r2SCAN with HSE06's shift gives Zr0.54Hf0.23Mg0.23O1.77 glass (remark: a learned potential made the glass) a theoretical optical band gap Eg from the Tauc plot of 5.23 eV and a refractive index at 633 nm of 2.071.
r2SCAN with HSE06's shift gives Si0.71Sr0.2B0.09O1.755 glass (remark: a learned potential made the glass) a theoretical optical band gap Eg from the Tauc plot of 6.54 eV and a refractive index at 633 nm of 1.527.
r2SCAN with HSE06's shift predicts that Al0.58Lu0.29Si0.13O1.565 glass (remark: a learned potential made the glass) has a theoretical optical band gap Eg from the Tauc plot of 5.85 eV and a refractive index at 633 nm of 1.732.
r2SCAN with HSE06's shift gives LaSiAlOxNy glass (La:Si:Al = 59:36:5, O:N = 79:21) (remark: a learned potential made the glass) a theoretical optical band gap Eg from the Tauc plot of 4.26 eV and a refractive index at 633 nm of 1.992.
r2SCAN with HSE06's shift gives SiAlBOxNy glass (Si:Al:B = 59:27:14, O:N = 95:5) (remark: a learned potential made the glass) a theoretical optical band gap Eg from the Tauc plot of 6.68 eV and a refractive index at 633 nm of 1.522.
r2SCAN with HSE06's shift gives AlYHfSiOxNy glass (Al:Y:Hf:Si = 44:23:19:14, O:N = 92:8) (remark: a learned potential made the glass) a theoretical optical band gap Eg from the Tauc plot of 5.00 eV and a refractive index at 633 nm of 1.857.
r2SCAN with HSE06's shift predicts that amorphous Ge8S56Se36 (remark: a learned potential made the glass; this method failed a lab check: Tauc gap, between like materials) has a theoretical optical band gap Eg from the Tauc plot of 2.02 eV.
r2SCAN with HSE06's shift gives Se0.5Ge0.25Sb0.25 glass (remark: a learned potential made the glass; this method failed a lab check: Tauc gap, between like materials) a theoretical optical band gap Eg from the Tauc plot of 0.912 eV.
r2SCAN with HSE06's shift gives Ge0.31Te0.15S0.54 glass (remark: a learned potential made the glass; this method failed a lab check: Tauc gap, between like materials) a theoretical optical band gap Eg from the Tauc plot of 1.58 eV.
r2SCAN with HSE06's shift gives La0.54Al0.46O1.5 glass (remark: a learned potential made the glass) a theoretical optical band gap Eg from the Tauc plot of 5.62 eV and a refractive index at 633 nm of 1.897.
r2SCAN with HSE06's shift gives SiOxNy glass (O:N = 47:53) (remark: a learned potential made the glass) a theoretical optical band gap Eg from the Tauc plot of 4.99 eV and a refractive index at 633 nm of 1.785.
r2SCAN with HSE06's shift predicts that Ti0.51Nb0.49O2.245 glass (remark: a learned potential made the glass) has a theoretical optical band gap Eg from the Tauc plot of 4.06 eV and a refractive index at 633 nm of 2.293.
r2SCAN with HSE06's shift gives Al0.42Te0.58O1.79 glass (remark: a learned potential made the glass) a theoretical optical band gap Eg from the Tauc plot of 4.04 eV and a refractive index at 633 nm of 1.946.
r2SCAN with HSE06's shift predicts that amorphous Al55Hf28Ti17 oxide (remark: a learned potential made the glass) has a theoretical optical band gap Eg from the Tauc plot of 4.38 eV and a refractive index at 633 nm of 1.953.
r2SCAN with HSE06's shift predicts that Ge0.47Te0.23Se0.3 glass (remark: a learned potential made the glass; this method failed a lab check: Tauc gap, between like materials) has a theoretical optical band gap Eg from the Tauc plot of 0.641 eV.
r2SCAN with HSE06's shift predicts that amorphous Bi61Al32Ge7 oxide (remark: a learned potential made the glass) has a theoretical optical band gap Eg from the Tauc plot of 3.48 eV and a refractive index at 633 nm of 2.157.
r2SCAN with HSE06's shift gives Zr0.9Si0.1O2 glass (remark: a learned potential made the glass) a theoretical optical band gap Eg from the Tauc plot of 5.12 eV and a refractive index at 633 nm of 2.123.
r2SCAN with HSE06's shift gives Ti0.23Ta0.22Te0.55O2.11 glass (remark: a learned potential made the glass) a theoretical optical band gap Eg from the Tauc plot of 3.62 eV and a refractive index at 633 nm of 2.204.
r2SCAN with HSE06's shift predicts that Sn0.79Zn0.11Al0.1O1.84 glass (remark: a learned potential made the glass) has a theoretical optical band gap Eg from the Tauc plot of 2.28 eV and a refractive index at 633 nm of 2.045.
r2SCAN with HSE06's shift gives Al0.43Na0.29Si0.28O1.35 glass (remark: a learned potential made the glass) a theoretical optical band gap Eg from the Tauc plot of 5.70 eV and a refractive index at 633 nm of 1.534.
r2SCAN with HSE06's shift gives amorphous Al72Y28 oxide (remark: a learned potential made the glass) a theoretical optical band gap Eg from the Tauc plot of 5.84 eV and a refractive index at 633 nm of 1.772.
r2SCAN with HSE06's shift predicts that Al0.62Ge0.2Si0.18O1.69 glass (remark: a learned potential made the glass) has a theoretical optical band gap Eg from the Tauc plot of 4.69 eV and a refractive index at 633 nm of 1.676.
r2SCAN with HSE06's shift predicts that Ge0.25Sb0.07Se0.68 glass (remark: a learned potential made the glass; this method failed a lab check: Tauc gap, between like materials) has a theoretical optical band gap Eg from the Tauc plot of 1.66 eV.
r2SCAN with HSE06's shift gives amorphous Si72Ca17Y11 oxynitride with 20% N (remark: a learned potential made the glass) a theoretical optical band gap Eg from the Tauc plot of 5.44 eV and a refractive index at 633 nm of 1.716.
r2SCAN with HSE06's shift gives Ti0.57Nb0.43O2.215 glass (remark: a learned potential made the glass) a theoretical optical band gap Eg from the Tauc plot of 4.08 eV and a refractive index at 633 nm of 2.316.
r2SCAN with HSE06's shift gives Hf0.35La0.24Y0.21Zr0.2O1.775 glass (remark: a learned potential made the glass) a theoretical optical band gap Eg from the Tauc plot of 5.35 eV and a refractive index at 633 nm of 2.066.
r2SCAN with HSE06's shift gives Al0.66Hf0.34O1.67 glass (remark: a learned potential made the glass) a theoretical optical band gap Eg from the Tauc plot of 5.91 eV and a refractive index at 633 nm of 1.854.
r2SCAN with HSE06's shift predicts that AlHfOxNy glass (Al:Hf = 56:44, O:N = 60:40) (remark: a learned potential made the glass) has a theoretical optical band gap Eg from the Tauc plot of 4.03 eV and a refractive index at 633 nm of 2.115.
r2SCAN with HSE06's shift gives Si0.5Al0.33Sr0.17O1.665 glass (remark: a learned potential made the glass) a theoretical optical band gap Eg from the Tauc plot of 6.34 eV and a refractive index at 633 nm of 1.566.
r2SCAN with HSE06's shift predicts that Si0.52Al0.28P0.2O1.96 glass (remark: a learned potential made the glass) has a theoretical optical band gap Eg from the Tauc plot of 7.18 eV and a refractive index at 633 nm of 1.478.
r2SCAN with HSE06's shift predicts that Hf0.87Y0.13O1.935 glass (remark: a learned potential made the glass) has a theoretical optical band gap Eg from the Tauc plot of 5.48 eV and a refractive index at 633 nm of 2.095.
r2SCAN with HSE06's shift gives Zr0.36La0.26Si0.26Ti0.12O1.87 glass (remark: a learned potential made the glass) a theoretical optical band gap Eg from the Tauc plot of 4.82 eV and a refractive index at 633 nm of 1.990.